Formula, Symmetry, Functional, Result
La2Ga3, Cmcm, r²SCAN, interband ε2 (3 eV) 12; interband ε2 (5 eV) 9.3
CeGdO2I2, P4mm, r²SCAN+rVV10, "sizes of spin moments (with spin-orbit coupling, Ce) 0.92 μB; sizes of spin moments (with spin-orbit coupling, Gd) 6.83 μB"
Li2AcPuF8, I-4, r²SCAN, magnetic moment 0.42 μB per atom
BaZn2InSn, P4/nmm, r²SCAN, states at the Fermi level per eV per atom of its element (Ba 5d) 0.37; states at the Fermi level per eV per atom of its element (Zn 3d) 0.011; states at the Fermi level per eV per atom of its element (In 5s) 0.057; states at the Fermi level per eV per atom of its element (In 5p) 0.47; states at the Fermi level per eV per atom of its element (Sn 5s) 0.017; states at the Fermi level per eV per atom of its element (Sn 5p) 0.50
FeGeSbO6, P42nm, r²SCAN+U, Curie Weiss temperature -76 K
Ba2Ru7O18, P-1, r²SCAN, elastic constant (C45) 5.1 GPa; elastic constant (C46) -4.5 GPa; elastic constant (C56) 6.4 GPa
MgAu2F12, C2/c, r²SCAN, energy above hull 0.0 meV/atom; cohesive energy 2.86 eV/atom; density 5.51 g/cm³; formation energy with spin-orbit coupling -1.621 eV/atom
Tl2ZnBr8, C2/m, r²SCAN+rVV10, distance to the next valence band 0.00 eV
BaPbAl4O8, Imm2, r²SCAN shifted to the HSE06 gap, refractive index at 589 nm (along a) 1.82; refractive index at 589 nm (along b) 1.82; refractive index at 589 nm (along c) 1.83
Ba3LaRh2O9, P-3m1, HSE, calculated least direct gap 0.72 eV
K2PuCl5, Pnma, r²SCAN+U, "sizes of spin moments (with spin-orbit coupling, Pu) 4.58 μB; net spin moment (with spin-orbit coupling) 4.86 μB per formula unit"
AuTe2F, Cm, r²SCAN+rVV10, interband ε2 (0.5 eV) 0.04; interband ε2 (0.75 eV) 1.7; interband ε2 (1 eV) 10; interband ε2 (1.25 eV) 17; interband ε2 (1.5 eV) 14; interband ε2 (2 eV) 14
Ba2Ni2Ge, R-3m, r²SCAN+rVV10, interband ε2 (0.5 eV) 44; interband ε2 (0.75 eV) 19; interband ε2 (1 eV) 13; interband ε2 (1.25 eV) 14; interband ε2 (1.5 eV) 13; interband ε2 (2 eV) 10
Pu2NSCl2, Pmc21, r²SCAN+rVV10, energy above hull 95 meV/atom; cohesive energy 5.04 eV/atom; density 7.42 g/cm³; formation energy with spin-orbit coupling -2.052 eV/atom
C21H16O3, P21, r²SCAN+rVV10 shifted to the HSE06 gap, onset of direct absorption at 1 per μm 3.52 eV; calculated onset above band gap 0.00 eV; onset of direct absorption at 10 per μm 3.60 eV; direct absorption at 589 nm 0.00 per μm; efficiency of an ideal solar cell 0.5 μm thick by direct absorption 1.1 %
Zr4AsN3, P63/mmc, r²SCAN, mean Bader charge (Zr) 1.84 e; mean Bader charge (As) -1.45 e; mean Bader charge (N) -1.97 e
LiNb3O8 (lithium triniobate), Cm, r²SCAN, nearest neighbours (Nb–O) 1.73 Å; nearest neighbours (Li–O) 1.87 Å
Ba2IrZn2, C2/m, r²SCAN, plasma frequency 2.45 eV; rms Fermi velocity 3.60 ×10⁵ m/s; resistivity times mean free path 33.1 ×10⁻¹⁶ Ω m²; lowest plasma frequency 2.19 eV; highest plasma frequency 2.71 eV; resistivity times mean free path along best axis 28.2 ×10⁻¹⁶ Ω m²
Li3Mn2O5, P-1, HSE, calculated least direct gap 2.85 eV
CrVO3, P1, HSE, sizes of the largest moments within atomic spheres (Cr) 2.44 μB; sizes of the largest moments within atomic spheres (V) 1.52 μB
ScFeNiP2, I-4m2, r²SCAN, formation energy -0.92 eV per atom
BaMg2Bi2, I4/mmm, r²SCAN+rVV10, electron mass (in the ab plane) 0.27 m_e; electron mass (along c) 1.0 m_e
V9Cr3B8, P2/m, r²SCAN, states at the Fermi level 0.33 per eV per atom
Pd5SnTe2, I4/mmm, r²SCAN+rVV10, bulk modulus 54 GPa
SrSn2F6, C2/c, r²SCAN shifted to the HSE06 gap, refractive index at long wavelengths 1.75; electronic permittivity 3.06; refractive index at 589 nm 1.79; birefringence at long wavelengths 0.083; birefringence at 589 nm 0.106; Abbe number 23
Rb3NpS4, P2/c, r²SCAN+rVV10, "electrons per atom (filled shells, Rb 4p) 6.0; band centre from the valence band top (filled shells, Rb 4p) -10.47 eV; electrons per atom (filled shells, Np 6d) 2.6; electrons per atom (filled shells, Np 5f) 3.9; band centre from the valence band top (filled shells, Np 5f) -1.05 eV; electrons per atom (filled shells, S 3p) 4.7"
CaLa2Au3, P4/mmm, r²SCAN, states at the Fermi level 0.69 per eV per atom
ZnPd2PtO6, Cmmm, r²SCAN, formation energy -0.78 eV per atom
YSc4Zr, Amm2, r²SCAN, volume 25.8 Å³ per atom
C14H12F3NO4, P-1, r²SCAN+rVV10, electron density of states mass 9.1 m_e; effective density of conduction states at 300 K 6.9e+20 per cm³; distance to the next conduction band 0.08 eV; hole mass 16 m_e; hole density of states mass 7.7 m_e; effective density of valence states at 300 K 5.4e+20 per cm³
AgSn2TeSe2, Cmc21, r²SCAN+rVV10, mean Bader charge (Ag) 0.24 e; mean Bader charge (Sn) 0.87 e; mean Bader charge (Te) -0.48 e; mean Bader charge (Se) -0.75 e
C12H8CoN10, C2/m, r²SCAN+rVV10, mean Bader charge (Co) 1.33 e; mean Bader charge (C) 0.75 e; mean Bader charge (N) -1.13 e; mean Bader charge (H) 0.13 e